Calculated properties

Within ωB97X-D3(BJ), gaseous MnCp(CO)2(CNMe)⁺ (doublet, cation of: dicarbonyl(cyclopentadienyl)(methyl isocyanide)manganese) is found to have a Hirshfeld charge on Mn of 0.12 e, a charge on the Cp moiety from Hirshfeld population analysis of 0.32 e, a Hirshfeld charge per carbonyl ligand of 0.12 e, a Hirshfeld charge of the CNMe ligand of 0.34 e, a Hirshfeld spin population on the Mn atom of 0.94 and a Hirshfeld spin on Cp of 0.01.